Cu3Sc2InO6 (C2/m) by LAK (remark: doubtful: it includes the strain energy of another functional's geometry) -> mixing enthalpy with respect to R-3m CuInO2 and R-3m CuScO2 17.04 meV per atom